Calculated properties

| crystal | space group | system | method | remark | migration barrier (within the (001) plane) [eV] | upper bound on the migration barrier (in all three dimensions) [eV] | top of the highest hop in which the guest moves (above the lowest guest-vacancy pair) [eV] |
|---|---|---|---|---|---|---|---|
| molybdenum silicide MoSi2 | I4/mmm | Ga diffusion by exchange with a vacancy, substituting for Si, as a complex with a vacant Si site | PBEsol on r2SCAN geometries | not checked against measurements; activation energies built on it missed their lab check | 0.62 | 1.35 | 0.36 |